Computed values

- the gas-phase reaction Ir(iPr-amd)3 → Ir(iPr-amd)2 + iPr-amd, iPr-amd: N,N'-diisopropylacetamidinato: a collision-limit estimate on r²SCAN-D4//PBE0-D3(BJ) (remark: not checked against measurements) log10 of an upper bound on the high-pressure rate constant in s⁻¹ at 200 °C -7.5, log10 of an upper bound on the high-pressure rate constant in s⁻¹ at 300 °C -2.1, log10 of an upper bound on the high-pressure rate constant in s⁻¹ at 400 °C 1.6
- bare Si(001)-(2×1) surface, biaxial strain +3.0%, reaction SiH2Cl2(g) → SiH2Cl* + Cl* (dissociative adsorption; the two halves go to facing atoms of two dimer rows) at whichever two nearby dimer atoms give the lowest path (bare Si and bare Si), 2.51 nm² surface cell: rev-vdW-DF2//r²SCAN+rVV10 (remark: r2SCAN+rVV10 missed its lab check on barriers; a bare dimer is flat rather than buckled in some state; a barrierless path may exist; on this stretched face a flat dimer may be lower; the surface has already gained unpaired spins) activation barrier from the adsorbed state 0.00 eV, overall energy barrier (largest rise from any state to a later one) 0.02 eV
- intermetallic LuCu$_2$ (No. 74), r2SCAN-relaxed structure, a < b < c: LAK + Boltzmann transport with a constant mean free path (remark: the same calculation in r2SCAN missed its lab check) n$_H$(295 K) from the magnitude of the mean Hall coefficient 13.4 ×10²² cm⁻³, Hall mobility per nm of mean free path at 295 K 0.413 cm² V⁻¹ s⁻¹
- non-crystalline In-Ga oxide of metal composition In:Ga = 1:2, In atom (neighbours O at 2.09, 2.15, 2.18 and 2.20 Å; nearest metal Ga at 3.23 Å; 1.9 Å from the defect) with the most spin in its sphere at an O vacancy (charge +1; the missing O was bonded to 1 In and 2 Ga; nearest metals In at 1.9 Å, Ga at 1.9 Å, Ga at 2.3 Å, Ga at 3.1 Å and Ga at 3.7 Å): r2SCAN (remark: a learned potential made the glass; this form is never the stable one in HSE06) local s spin magnetization inside the PAW sphere 0.073 electrons, p component of the local spin magnetization in the PAW sphere 0.052 electrons, d spin density integrated over the atom's PAW sphere 0.014 electrons
- the gas-phase reaction SiHMe3 → SiHMe2 + Me: a collision-limit estimate on r²SCAN-D4//PBE0-D3(BJ) (remark: not checked against measurements) log10 of an upper bound on the high-pressure rate constant in s⁻¹ at 200 °C -19.9, log10 of an upper bound on the high-pressure rate constant in s⁻¹ at 300 °C -13.2, log10 of an upper bound on the high-pressure rate constant in s⁻¹ at 400 °C -8.4
- SiO$_2$ layer on the (001) surface of silicon, O atom (bonded to 2 Si at 1.63 Å with an angle of 128°; 3.4 Å from the defect's centre; 4.7 Å into the amorphous SiO2 from the interface) at a Si dangling bond (backed by three O) (charge 0; spin moment 1 μB; 3.1 Å into the amorphous SiO2 from the interface) in a stack: r²SCAN ΔSCF on HSE06 geometries (remark: atoms' shifts narrowly missed their lab check; one small model of the interface; the mean of any spin-split line) O 1s binding energy shift relative to the average inside the defect-free amorphous SiO$_2$ -0.02 eV
- Si substituting for Ir at the Σ3 (111)[1$\bar{1}$0] symmetric tilt grain boundary in IrAl with the CsCl structure, solute coverage of one atom per 0.62 nm²: PBEsol (remark: not checked against measurements; the fracture surfaces are metastable) Rice-Wang change in cleavage work per impurity atom (negative when embrittling), impurity at its minimum-energy site on either cleaved surface -1.94 eV
- tetragonal P42/nmc Hf$_{0.5}$Zr$_{0.5}$O$_2$, epitaxially strained to the (111) plane of the polar phase at -2% biaxial strain, in its own lowest-energy orientation, single Hf$_{16}$Zr$_{16}$O$_{64}$ SQS: r²SCAN+rVV10 (remark: this method missed its lab check; the tetragonal cell is distorted, and is tetragonal only on average) mean static relative permittivity at constant strain 23.1, strain-clamped static relative permittivity normal to the film, c axis at about 55° to the normal 19.4, minimum principal value of the static relative permittivity tensor at fixed strain 16.3, intermediate principal static dielectric constant at constant strain 22.5, maximum principal static dielectric constant, strain-clamped 30.4
- interstitial H at the Σ5(210)[001] STGB in CsCl-type NiAl, 1.36 solute atoms/nm²: PBEsol (remark: not checked against measurements) E$_{seg}$ (best site, relative to the matching site in bulk NiAl, negative if bound) -0.66 eV
- cleavage of free GeCl(NH$_2$)⁺ into Ge(NH$_2$) and Cl with the charge retained on the Cl fragment: ωB97M-V//ωB97X-D3(BJ) (remark: not checked against measurements) reaction energy for dissociation at 0 K 7.66 eV
- a-InGaZnO$_4$ (cooled at 270 K/ps) with interstitial H, averaged over samples: HSE06 (relaxed in HSE06) (remark: a learned potential made the glass; not checked against measurements; the RPA puts such levels lower in energy; some of its traps are shallow in r2SCAN, and may ionise in a larger cell) E$_{CBM}$ − ε(+1/-1), each charge state in its own ground-state site -0.40 eV
- aqueous Si–Si bond cleavage in Si(SiH$_3$)(OH)$_2$-SiH$_3$ (a cluster model of silicon) by H2O with the assistance of HF, with 3 extra water molecules treated explicitly, 1 mol L⁻¹ etchant, direct pathway involving no adduct: ωB97M-V/C-PCM//B3LYP-D4 (remark: this method missed its lab check; the change with temperature is unreliable) log10 of the reaction rate per bond in 1/s from the Eyring equation at 80 °C with 1 M etchant -5.5
- free pair of neutral chlorine and silver atoms, lowest electronic state found, interaction energy divided by the bare nuclear Coulomb repulsion: scalar-relativistic r²SCAN (remark: not checked against measurements) screening function Φ(R = 2 Å) -0.000449
- Ga,F-codoped polar orthorhombic ZrO$_2$ (Pca2₁) with Ga on 3.12% of cation sites and F on 1.56% of anion sites, stress-free, Zr$_{31}$GaO$_{63}$F SQS supercell, one configuration: r²SCAN+rVV10 (remark: not checked against measurements) unit-cell edge length a 5.274 angstrom, b 5.056 angstrom, lattice parameter c 5.079 angstrom
- gas-phase reaction of TiF$_4$ with HN(CH$_3$)$_2$ to form Ti(N(CH$_3$)$_2$)F$_3$ by proton transfer and HF elimination: ωB97X-D3(BJ) 298 K reaction entropy at 1 bar -1.9 J/(mol K), ΔZPE of reaction -9.7 kJ mol⁻¹
- gaseous Hacac, name: acetylacetone (enol): binary-encounter-Bethe (BEB) theory on Hartree-Fock orbitals with an ωB97M-V threshold (remark: not checked against measurements) energy of the electron-impact ionisation cross-section maximum 85 eV
- amorphous In-Ga-Zn-O (In:Ga:Zn = 2:1:1), O atom (bonded to 2 In and 1 Zn; 3.33 Å from the defect) at interstitial H (charge +1; as a hydroxyl; nearest metals In at 2.4 Å, In at 2.5 Å, Ga at 2.6 Å, In at 2.8 Å and In at 3.0 Å): r2SCAN (remark: not checked against measurements; a learned potential made the glass; without the cell's charged background, about 0.2 eV higher per unit of positive charge; with the core hole its sign may differ) initial-state chemical shift of the O 1s binding energy from its mean in the defect-free film -0.20 eV, O 1s binding energy shift in the initial-state approximation, relative to the same atom without the defect 0.02 eV
- gas-phase reaction Al(CH3CH(CH3)O)I2 → AlHI2 + CH3C(CH3)O: r²SCAN+rVV10//PBE0-D3(BJ) (remark: not checked against measurements) ΔH$_{rxn}$ at 298 K 184.1 kJ mol⁻¹
- Cu$_2$O(100) with a bridging OH density of 5.6 nm⁻², as a model of the native oxide on Cu, reaction O-H* + Hf(NMe2)4 → O-Hf(NMe2)3* + HNMe2 (Hf(NMe2)4 = tetrakis(dimethylamido)hafnium) at a full inhibitor layer of ethanol (bound by EtOH + OH* → C2H5O* + H2O; 5.6 per nm²), less one molecule per cell,, 1.43 nm² supercell, gas pressure 10 Pa: transition-state theory on HSE06-D3(BJ)//r²SCAN+rVV10 (remark: not checked against measurements; with estimated vibrations) Arrhenius activation energy at 250 °C, relative to the adsorbed state 1.18 eV, log10 of the first-order rate constant for reaction of the adsorbed species, in s⁻¹, at 250 °C -2.5, base-10 logarithm of the reverse rate coefficient in s⁻¹ at 250 °C 7.3, log10 of the reactive sticking coefficient at 250 °C -15.7
- the aqueous cleavage of the Si-Si bond of SiH2(OH)-SiH2CH3 (a cluster model of carbon-doped silicon) by water, 3 further explicit waters, in pure water, direct path with no adduct: ωB97M-V/SMD//B3LYP-D4 (remark: this method missed its lab check) Gibbs free energy barrier at 25 °C (largest rise from the reactants or any preceding minimum) 130.1 kJ mol⁻¹, log10 of the Eyring rate constant per bond (s⁻¹) in pure water at 25 °C -10.0
- SiClF(a) → SiCl(a) + F(a) on the Si-terminated (10$\bar{1}$2) face of NbSi$_2$: r²SCAN+rVV10//rev-vdW-DF2 (remark: the same calculation in rev-vdW-DF2 missed its lab check; the surface itself rearranges) intrinsic activation energy of the surface step, from the adsorbed reactant 0.51 eV
- the reaction Co(CH3NC(CH3)NCH2)(Me-amd)* → Co(Me-amd)* + CH3NC(CH3)NCH2* on Al/Co-terminated CoAl(110), Me-amd: N,N'-dimethylacetamidinate: r²SCAN+rVV10//rev-vdW-DF2 (remark: this method puts whole depositions too far uphill; the energy of spin polarization is rev-vdW-DF2's; the slab's lower magnetic state isn't used) surface reaction energy ΔE, each adsorbate in its own cell -0.18 eV
- metallic rhodium (No. 225), substitutional Ga solute on the Rh site at a coherent (111) twin boundary: r2SCAN (remark: this method missed its lab check) change in fault energy per 1% of sites, estimated for a dilute random solid solution -4.4 mJ/m²
- gas-phase dissociative electron attachment e⁻ + HfCpMe → HfCp + CH3⁻: B2GP-PLYP-D3(BJ)//ωB97X-D3(BJ) (remark: not checked against measurements; spin-contaminated) 0 K thermochemical threshold energy 3.13 eV
- free-standing (0001) film of 12 cation layers cut from layered hexagonal (P63/mmc) AlN, pristine surface, indexed using lattice parameters 3.3, 3.3 and 4.1 Å: r²SCAN+rVV10 (remark: not checked against measurements) effective coordination number in cation layer 1 from the surface, averaged over both faces 3.9, effective coordination number in cation layer 2 from the surface, averaged over both faces 4.6, effective coordination number in cation layer 3 from the surface, averaged over both faces 4.7, effective coordination number in cation layer 4 from the surface, averaged over both faces 4.7, effective coordination number in cation layer 5 from the surface, averaged over both faces 4.7, effective coordination number in cation layer 6 from the surface, averaged over both faces 4.7
- Σ13 (52-70)[0001] symmetric tilt grain boundary in hcp Ru: RPBE (remark: not checked against measurements) separation energy 4.26 J/m^2
- CoCp(CO)2 adsorbed on bare Ir(111), intact molecule, surface coverage 0.98 nm^-2: rev-vdW-DF2 (remark: the same calculation in r2SCAN+rVV10 missed its lab check; partly dissociated, with a bond stretched by over 18%; at best metastable, as a reacted form is lower in r2SCAN+rVV10) electronic adsorption energy ΔE$_{ads}$, exothermic negative -2.45 eV
- an O vacancy holding two H in amorphous In-Zn oxide (In:Zn = 1:2), mean over sites: HISS + transition-state theory with r²SCAN prefactors (remark: a learned potential made the glass; not checked against measurements; a larger cell would probably lower r2SCAN's barrier at some sites) log10 k, k in s⁻¹, for the lowest-barrier conversion of two H on metals into H$_2$, charge state 0, 100 °C -5.6, log10 k, k in s⁻¹, for the lowest-barrier conversion of two H on metals into H$_2$, charge state 0, 250 °C -0.2, log10 k, k in s⁻¹, for the lowest-barrier conversion of two H on metals into H$_2$, charge state 0, 400 °C 2.8
- zinc-blende indium(III) phosphide, N$_\text{P}$ defect: DD-RSH-CAM minimum N–In interatomic distance in charge state 0 2.25 angstrom, Δr(N) from the lattice site, q = 0 0.00 angstrom
- aqueous conversion of [Ni(C6H5O7)(OH)(H2O)2]²⁻ (octahedral, triplet, ligand bound by 1 alcohol OH and 2 carboxyl O, protonated at coordinated alcohol O) to [Ni(C6H5O7)(OH)(H2O)]²⁻ (square pyramidal, triplet, ligand bound by 1 alcohol OH and 2 carboxyl O, protonated at coordinated alcohol O), balanced by liquid water; ligand, in any protonation state: citrate: ωB97M-V/SMD//B3LYP-D4 with no outer waters (remark: not checked against measurements) Gibbs energy change under standard-state conditions at 25 °C 12.1 kJ mol⁻¹
- NH adlayer on the Al/Ru-terminated RuAl(110) surface, surface cell area 1.01 nm²: optB88-vdW//rev-vdW-DF2 (remark: not checked against measurements) E$_f$ per adsorbate at 12.8 nm⁻² (average, referenced to NH$_3$(g) and H$_2$(g)) -0.16 eV
- an isolated pair of neutral S and Ir atoms, lowest electronic state found, positive if the Ir end is positive: scalar-relativistic r²SCAN μ at 0.7 Å separation 0.73 D, μ at 0.8 Å separation 2.58 D, μ at 0.9 Å separation -1.11 D, μ at 1 Å separation -0.39 D, μ at 1.1 Å separation 0.15 D, μ at 1.2 Å separation -0.29 D